[HSE06 with spin-orbit coupling where it matters, at 300 K] ScAl3C3 [#194]: density-of-states mass of the electrons in HSE06 = 1.04 mₑ
[HSE06 with spin-orbit coupling where it matters, at 300 K] Cd2GaF7 [Pnma], carriers: electrons: density-of-states mass of the electrons in HSE06 = 0.45 mₑ
[HSE06 with spin-orbit coupling where it matters, at 300 K] ordered BaMg0.5Cd1.5As2 [#115], carriers: both: density-of-states mass of the electrons in HSE06 = 0.39 mₑ, density-of-states mass of the holes in HSE06 = 0.51 mₑ
[HSE06 with spin-orbit coupling where it matters, at 300 K] ZnGa2GeN4 [#121]: density-of-states mass of the electrons in HSE06 = 0.20 mₑ
[HSE06 with spin-orbit coupling where it matters, at 300 K] NaBiSe2 [#141]: density-of-states mass of the electrons in HSE06 = 0.74 mₑ
[HSE06 with spin-orbit coupling where it matters, at 300 K] NaSr2SbO [P4/mmm], carriers: both: density-of-states mass of the electrons in HSE06 = 0.21 mₑ, density-of-states mass of the holes in HSE06 = 0.26 mₑ
[HSE06 with spin-orbit coupling where it matters, at 300 K] ZnBPO [#160]: density-of-states mass of the electrons in HSE06 = 0.32 mₑ
[HSE06 with spin-orbit coupling where it matters, at 300 K] AlGeTe [#166]: density-of-states mass of the electrons in HSE06 = 0.14 mₑ
[HSE06 with spin-orbit coupling where it matters, at 300 K] Ag2MgTe2 [#43], carriers: both: density-of-states mass of the electrons in HSE06 = 0.12 mₑ, density-of-states mass of the holes in HSE06 = 0.46 mₑ
[HSE06 with spin-orbit coupling where it matters, at 300 K] ZnGa4P4S [#160]: density-of-states mass of the electrons in HSE06 = 1.69 mₑ
[HSE06 with spin-orbit coupling where it matters, at 300 K] CuSiPS [#160]: density-of-states mass of the electrons in HSE06 = 1.41 mₑ
[HSE06 with spin-orbit coupling where it matters, at 300 K] ordered Hg0.5Zn0.5BeTe2 [#25], carriers: both: density-of-states mass of the electrons in HSE06 = 0.23 mₑ, density-of-states mass of the holes in HSE06 = 0.31 mₑ
[HSE06 with spin-orbit coupling where it matters, at 300 K] monoclinic arsenic triselenide, carriers: electrons: density-of-states mass of the electrons in HSE06 = 2.87 mₑ
[HSE06 with spin-orbit coupling where it matters, at 300 K] ZnInNS [R3m]: density-of-states mass of the electrons in HSE06 = 0.12 mₑ
[hybrid DFT (HSE06)] LiBeSb [#216]: density-of-states mass of the electrons in HSE06 = 1.75 mₑ, complexity factor of the electrons in HSE06 = 8.1, electron mass in HSE06, in the lightest direction = 0.43 mₑ, electron mass in HSE06, in the heaviest direction = 0.43 mₑ, least vertical distance from the electrons' band to the next, near its edge, in HSE06 = 0.23 eV, assured complexity factor of the electrons in HSE06 = 8.1
[HSE06 with spin-orbit coupling where it matters, at 300 K] SiP [R-3c], carriers: electrons: density-of-states mass of the electrons in HSE06 = 3.58 mₑ